According to DFT (r2SCAN), a Ga atom (neighbours O at 1.83, 1.83 and 1.88 Å; H at 1.55 Å; nearest metal Zn at 2.90 Å; 1.55 Å from the defect) at an O vacancy holding one H (charge -1; as H on metal; the missing O was bonded to 1 In, 1 Ga and 2 Zn; nearest metals Ga at 2.0 Å, In at 2.1 Å, Zn at 2.3 Å, Zn at 2.4 Å and In at 3.6 Å) in amorphous InGaZnO₄ (a-InGaZnO₄) (remark: not checked against measurements; a learned potential made the glass; it may ionize in a larger cell; metals trap two of the electrons, and in HSE06 such forms are almost never as stable as charge +1; without the cell's charged background, about 0.2 eV higher per unit of positive charge; with the core hole its sign may differ) has a Ga 1s binding energy shift in the initial-state approximation, relative to the Ga mean in the pristine film of 0.07 eV and a ΔE_B(Ga 1s, initial state) with respect to the same site in the defect-free cell of -0.14 eV. According to DFT (r2SCAN), polar orthorhombic (Pca21) ZrO₂ with Ba on 3.12% of the cation sites and compensating vacancies on 1.56% of the O sites (polar-phase (001) in-plane lattice, ε_∥ = 0%, this phase in its lowest-energy epitaxial orientation, single quasirandom Zr₃₁BaO₆₃ supercell) (remark: not checked against measurements) has a shortest pseudocubic lattice parameter of 5.074 angstrom, an intermediate axis length of the pseudocubic unit cell of 5.125 angstrom and a pseudocubic long-axis length of 5.308 angstrom. At the transition-state theory on optB88-vdW//r2SCAN+rVV10 level, the reaction [C4H10N]H* + HfCp(NMe2)3 → [C4H10N]Hf(C5H5)(NMe2)2* + HNMe2 (HfCp(NMe2)3 = (cyclopentadienyl)tris(dimethylamido)hafnium) at a full inhibitor layer of butylamine (bound by BuNH2 → C4H11N*; 1.7 per nm²) on amorphous Si3N4 with 4.3 NH2 and 4.3 NH per nm² (1.16 nm² cell, gas at 10 Pa) (remark: not checked against measurements; a product has no bond to the surface, and might desorb; an unconfirmed saddle; its edge-sharing tetrahedra may be unusually reactive; one patch of a glass that a learned potential made; other bonds change too; the slab has a lower form; with estimated vibrations) shows a log k_b (base 10, backward reaction, s⁻¹) at 250 °C of 9.6. At the transition-state theory on optB88-vdW//r2SCAN+rVV10 level, the reaction Ru(cymene)(chd) → Ru(cymene)* + chd (Ru(cymene)(chd) = (1,3-cyclohexadiene)(p-cymene)ruthenium) on amorphous Al₂O₃ with 7.2 OH/nm² (1.11 nm² surface unit cell, gas-phase pressure of 10 Pa) (remark: r2SCAN+rVV10 missed its lab check on sticking probabilities; a lower path may exist; crowded by its periodic images; includes a surface proton's move; one patch of a glass that a learned potential made; the products lie above the transition state; the saddle may be that of another motion; the slab has a lower form; with estimated vibrations) shows a base-10 logarithm of the unimolecular rate constant from the adsorbed state in s⁻¹ at 250 °C of -1.5. According to rev-vdW-DF2, the reaction CH3NCH2* → CH3N* + CH2* on Al-terminated Al3Ta(110) has a TS C···N distance (bond cleavage) of 2.25 angstrom, a ν‡ (magnitude of the imaginary frequency, fixed slab) of 273 cm^-1, a transition-state net Bader charge of the adsorbate of -1.89 e and a ΔE_ZPE‡ for the forward reaction of -0.11 eV. At the ωB97M(2) with measured sublimation enthalpies level, the reaction 1/2 [RuF5]2(g) + 5/4 [AlH(CH3)2]2(g) → Ru(s) + 5/2 Al(CH3)2F(g) + 5/2 HF(g) (remark: the same calculation in ωB97M-V missed its lab check) shows a change in enthalpy on reaction, ΔH, at 298 K of -7.34 eV. According to r2SCAN+rVV10, polar o-HfO₂ co-doped with cation-site Y (6.25%) and anion-site F (3.12%) (zero stress, one Hf₃₀Y₂O₆₂F₂ special quasirandom structure (SQS)) has an effective coordination of Y atoms of 6.9, a mean bond length around Y of 2.249 angstrom, an effective coordination of Hf atoms of 6.8, a mean bond length around Hf of 2.132 angstrom, an effective coordination of O atoms of 3.4 and a mean bond length around O of 2.134 angstrom. According to ωB97M-V//r2SCAN+rVV10, the etch reaction YF3(s) + CH3OH(g) → YF2(OCH3)(g) + HF(g) of bulk YF3 [Pnma] (remark: only r2SCAN+rVV10 has a lab check's verdict) has an overall energy of reaction per atom etched of 5.36 eV. According to DFT (r2SCAN), an interstitial O2 molecule in amorphous Ga2O3 (charge -1, as a superoxide ion, with O bonded to Ga at 1.99 Å, and O bonded to Ga at 2.05 Å, Ga at 2.18 Å) (remark: a learned potential made the glass) has a d_O–O of 1.332 angstrom, a largest harmonic vibrational wavenumber with only the defect atoms free to move of 1096 cm^-1 and a mean QTAIM charge of those O atoms of -0.43 e. At the rev-vdW-DF2 level, the reaction C2H5* → CH3CH* + H* on Mo(110) (remark: not checked against measurements) shows a reaction energy E_rxn, non-interacting separate adsorbates of -0.35 eV. At the PBEsol on r2SCAN geometries level, an extra Mo atom in amorphous Si2N2O (charge +1, Fermi level at mid-gap, mean over cells' lowest sites) (remark: not checked against measurements; a learned potential made the glass; the guest binds to a flaw of the glass in some cells; the glass settled further in some cells; this method may prefer other sites) shows an E_sol (ref. bulk Mo) of 3.46 eV and a formation energy with μ_Mo set to the energy of an isolated Mo atom of -3.66 eV. According to r2SCAN-D4/SMD//B3LYP-D4 with no outer waters, HS⁻ binding to [Ga(H₂O)₆]³⁺ in water (giving [Ga(HS)(H₂O)₅]²⁺ + H₂O) (ligand, in any protonation state: sulfide) (remark: the same calculation in ωB97M-V/SMD missed its lab check; the method's mean absolute error on like measurements is 8.8 log units) has a log stability constant (log₁₀ K) at 25 °C of 18.1. According to DFT (LDA), tetragonal (P42/nmc) HfO2 with uncompensated vacancies on 3.12% of the O sites (clamped to the polar phase's (001) plane at 0% biaxial strain, in its own lowest orientation, Hf32O62 cell) (remark: not checked against measurements) has a mean electronic dielectric constant of 5.61. At the r2SCAN+rVV10 level, the etch step (*Si)3SiH + CF3(g) → (*Si)3Si• + CHF3(g) (CF3• taking H) on (111) surface of silicon with every outermost atom terminated by a single hydrogen atom (supercell cross-section 1.15 nm²) (remark: this method missed its lab check on barriers; no saddle was found; semilocal DFT tends to lower or remove radicals' barriers; the barrier from the intact adsorbed state is unknown) shows an E_a from the start of the path of 0.00 eV and a max(E_later − E_earlier) over all pairs of states on the reaction pathway, desorption included of 0.16 eV. According to rev-vdW-DF2, TiCl₂* on N/Ti-terminated TiN(100) has a shortest Ti–N bond length between adsorbate and surface of 1.88 angstrom, a shortest titanium-titanium bond from adsorbate to surface of 2.96 angstrom, a shortest Cl–Ti bond length between adsorbate and surface of 2.64 angstrom and an adsorbate Ti–Cl bond length of 2.30 angstrom. According to r2SCAN-D4//ωB97X-D3(BJ), the gas-phase reaction HfCl4 + SiH3OSiOSiH3 → Hf(SiCl(OSiH3)2)Cl3 (second reactant: a molecular model of a twofold Si, which is a silylene; surface modeled: silica) (remark: not checked against measurements) has a 298 K reaction enthalpy of -49.0 kJ/mol. According to PBE0-D3(BJ)/SMD//B3LYP-D4 with 12 explicit outer waters, the solution-phase equilibrium C₅H₇O₂⁻ + [Fe(H₂O)₆]²⁺ ⇌ [Fe(C₅H₇O₂)(H₂O)₄]⁺ + 2 H₂O (solvent: water) (ligand, in any protonation state: acetylacetonate) (remark: the same calculation in ωB97M-V/SMD missed its lab check; the method's mean absolute error on like measurements is 2.2 log units) has a log stability constant (log₁₀ K) at 25 °C of 10.4. According to hybrid DFT (HSE06), vanadium (V, which isn't a vacancy) on Hf's site in monoclinic HfO2 [P21/c] (in its lowest form at each charge) (remark: the supercell may bias an open shell's anisotropy; not checked against measurements) has a formation energy change ΔE_form of the defect in charge state 0 for a -1.5% hydrostatic change in cell volume of -113 meV, a formation energy change ΔE_form of the defect in charge state 0 for a +1.5% hydrostatic change in cell volume of 96 meV, a ΔE_form (-2% biaxial strain, (001) plane, q = 0) of -315 meV, a ΔE_form (+2% biaxial strain, (001) plane, q = 0) of 218 meV, a formation energy change ΔE_form of the defect in charge state 0 (uniaxial stress ∥ [100], -1% strain) of -40 meV and a formation energy change ΔE_form of the defect in charge state 0 (uniaxial stress ∥ [100], +1% strain) of 41 meV. At the RPBE//rev-vdW-DF2 level, AlH(hfac)* → AlH* + hfac* on the Rh(111) surface (hfac: hexafluoroacetylacetonate) (remark: this method puts whole depositions too far uphill) shows a reaction energy E_rxn, non-interacting separate adsorbates of 1.38 eV. According to transition-state theory on r2SCAN+rVV10, the reaction PH3(g) → PH2* + H* (dissociative adsorption; PH2 goes to the Si atom and H to the C atom) at two bonded surface atoms (bare Si and bare C) on 4H-SiC(11-20) with all other sites capped by H (periodic surface cell, 1.07 nm²) (remark: this method missed its lab check on barriers) has a log10 r (r in s⁻¹ per free site), from the gas phase at 1 Torr and 1100 °C of 3.8, a log10 r (r in s⁻¹ per free site), from the gas phase at 1 Torr and 1350 °C of 3.8, a log10 r (r in s⁻¹ per free site), from the gas phase at 1 Torr and 1600 °C of 3.8, a log10 of the rate coefficient in s⁻¹ for crossing the barrier out of the adsorbed state at 1100 °C of 11.3, a log10 of the rate coefficient in s⁻¹ for crossing the barrier out of the adsorbed state at 1350 °C of 11.6 and a log10 of the rate coefficient in s⁻¹ for crossing the barrier out of the adsorbed state at 1600 °C of 11.9. According to DFT (r2SCAN), wz-GaN with a cation-site Y concentration of 16.7% (zero stress, one Ga₄₀Y₈N₄₈ special quasirandom structure (SQS)) (remark: not checked against measurements) has a static dielectric constant in the c-plane, strain-clamped of 10.71 and a low-frequency dielectric constant for E ∥ c, clamped cell of 12.65. According to HSE06 on r2SCAN geometries, an O atom (bonded to 1 In, 2 Ga and 1 Zn at 1.88 to 2.49 Å) in amorphous In-Ga-Zn oxide (In:Ga:Zn = 4:1:1) (defect-free, quenched sample 2) (remark: such values missed their lab check; a learned potential made the glass) has a ¹⁷O quadrupole coupling C_Q (eQV_zz/h) of 4.99 MHz. At the ωB97M-V//ωB97X-D3(BJ) level, gaseous La(NH2)3 (name: triamidolanthanum) shows a cation energy change on optimisation from the neutral molecule's geometry of -0.79 eV. At the r2SCAN + SOC + Boltzmann transport with a constant mean free path level, B₂C₂Lu [P4/mbm, #127] (structure optimized with r2SCAN) (remark: not checked against measurements) shows a [ρ(B) − ρ(0)]/ρ(0) (orbital, B ⊥ J, mean of three axes, Bλ = 100 T nm) of 2.2 %, a [ρ(B) − ρ(0)]/ρ(0) (orbital, B ⊥ J, mean of three axes, Bλ = 1000 T nm) of 39 %, an orbital LMR at B × MFP = 100 T nm (mean of three axes) of 0.29 % and an orbital LMR at B × MFP = 1000 T nm (mean of three axes) of 6.2 %. At the r2SCAN+rVV10 level, HfCl4 adsorbed on a full inhibitor layer of ethanol (bound by EtOH → C2H5O* + ½ H2; 5.4 per nm²), less one molecule per cell, on bare Co(0001) (1.47 nm² cell) (remark: not checked against measurements; it binds more strongly between the inhibitors; the reference layer relaxed to a lower form) shows a molecular adsorption energy (negative if bound) of -0.37 eV. At the scalar-relativistic MP2 level, a two-atom system of uncharged Ne and Na in free space (lowest-lying state found, classical elastic scattering, repulsive part of the interaction, vs. relative kinetic energy) (remark: not checked against measurements) shows a momentum-transport cross section for collisions at 100 eV of 2.27 Å², a momentum-transport cross section for collisions at 300 eV of 1.06 Å², a momentum-transport cross section for collisions at 1000 eV of 0.438 Å² and a momentum-transport cross section for collisions at 3000 eV of 0.172 Å². At the CCSD(T)//PBE0-D3(BJ) level, the gas-phase reaction Al(CH3)2Cl → Al(CH3) + CH3Cl (remark: not checked against measurements) shows a ΔH_298K of reaction of 344.5 kJ/mol. According to PBEsol + transition-state theory with r2SCAN vibrations, Hf_ad on Al-terminated D0_22-Al₃Hf(112) (top atoms rearranged into the most stable geometry found in the bulk-terminated surface cell) (remark: the same calculation in r2SCAN missed its lab check on pure metals' adatoms; its lowest form is Hf on Al's site plus Al adatom; a lower path may exist; no saddle was resolved above the path's highest minimum; the saddle point is unconfirmed) has a log10[D_d (cm²/s)] across [11-1] at T = 300 °C of -15.9, a log10(δD_s / cm³ s⁻¹) at 100 °C across [11-1], stoichiometric crystal of -53.4, a log10(δD_s / cm³ s⁻¹) at 300 °C across [11-1], stoichiometric crystal of -38.1 and a log10(δD_s / cm³ s⁻¹) at 400 °C across [11-1], stoichiometric crystal of -33.8. At the BEEF-vdW on rescaled rev-vdW-DF2 geometries level, I-doped Pt(111) (one substitutional I in the topmost layer) (structural relaxation displaces iodine from the site) (remark: the same calculation in rev-vdW-DF2 missed its lab check on pure metals) shows an I-for-Pt substitutional energy with μ(I) = E(HI, gas) − ½E(H₂, gas) and μ(Pt) = E(solid Pt) per atom of -0.85 eV and a ΔE_seg (this site minus the equivalent site at 4.6 Å depth) of -2.88 eV. According to LDA on r2SCAN+rVV10 geometries, a vacuum-separated Hf₀.₅Zr₀.₅O₂ (001) slab containing 6 cation planes and constructed from the non-centrosymmetric orthorhombic structure (space group Pca2_1) (polar axis c, Hf and Zr in alternate planes, at +1.5% biaxial strain, bare, faces named by its polarization as cut) (remark: not checked against measurements) has an energy of the equally strained parent crystal relative to the unstrained bulk monoclinic (P21/c) phase of 89.4 meV per cation. According to transition-state theory on r2SCAN+rVV10 (no better than guessing on published processes), the initial uptake of bis(ethylbenzene)molybdenum after the inhibitor (dimethylamino)trimethylsilane (100 Pa; a layer with a one-molecule gap in each cell wherever it stays) on W(110) (bare) against a-Si₃N₄ terminated by NH₂ at 4.3 per nm² and NH at 4.3 per nm² (at 10 Pa precursor) (remark: this method missed its lab check on sticking probabilities; first steps on ideal surfaces, not a film's selectivity; one patch of a glass that a learned potential made; the slab has a lower form; this approach missed its lab check on selectivity; uptake on Si3N4 is rough; uptake on W(110) may be too high) has a log10 of the relative uptake rate on W(110) versus Si₃N₄ at 150 °C of 18.2, a log10 of the relative uptake rate on W(110) versus Si₃N₄ at 250 °C of 16.1 and a log10 of the relative uptake rate on W(110) versus Si₃N₄ at 350 °C of 14.6. At the optB88-vdW//rev-vdW-DF2 level, SiHI₃(ads) → SiHI₂(ads) + I(ads) on Si-terminated IrSi(011) (axes b < a < c) (remark: the same calculation in rev-vdW-DF2 missed its lab check; it probably has a faster way to split; a reactant or product has no intact minimum) shows a transition-state energy relative to the gas-phase reactant of -0.80 eV.